Q: What does PBEsol give for the (11-20) surface of PtPdNi2 (R-3m) (8.0 Å film)?
A: The specific surface energy is 2.26 J/m².

Q: What does HSE06 give for the (11-20) surface of KScSe2 (R3m) (17.7 Å film)?
A: The specific surface energy is 0.48 J/m².